Simulation summary

| crystal | space group | theory | formation energy from the elements [eV per atom] |
|---|---|---|---|
| monoclinic Y6CoS5 | C2/m | r²SCAN | -1.91 |